{"formula": "H_i in a melt-quenched a-InGaZnO4 model, dT/dt = -3 K/ps during the quench", "case": "N = 168 atoms, sample 8", "xc": "HSE06 + transition-state theory with r²SCAN prefactors", "remark": "a learned potential made the glass; the activation energy is too high, to judge by measurements", "activation energy of the defect's diffusivity at charge +1, 100 to 400 °C [eV]": 1.29, "log10 of the Arrhenius prefactor of the diffusivity in cm²/s for charge +1 between 100 and 400 °C": -1.6}